crystal  space group  theory  calculated VBM–CBM gap [eV]
tetragonal ZnSi$_{7}$As$_{2}$  #119  HSE06  0.7
tetragonal Ba$_{4}$YBi$_{2}$SbO$_{12}$  #123  HSE06  1.7